First-principles data

ordered TiS0.5TeSe0.5, 2D sheet, in-plane ε_xx = ε_yy = -0.5% by revPBE => workfunction 4.86 eV
NbO2, 2D sheet by GGA-PBEsol => workfunction 7.10 eV
NbWS2Se2, sheet by LDA+SOC (remark: doubtful) => workfunction 5.66 eV
In2Te3, 2D sheet by LDA => workfunction 5.50 eV